PBE run on BiInSe2Te (No. 160) finished: theoretical smallest direct gap = 0.472 eV
PW91 run on β-Ge3N4 (P63/m) finished: theoretical smallest direct gap = 2.187 eV
HSE06@PBE run on rutile GeO2 (No. 136), ε_biax = +2.25% in the (110) plane finished: theoretical smallest direct gap = 2.363 eV [lab value: unstrained GeO2 (rutile, P42/mnm): band gap 4.68 eV]
r2SCAN run on ClCu3S3Te (No. 160), ε_biax = +1% in the (0001) plane finished: theoretical smallest direct gap = 0.977 eV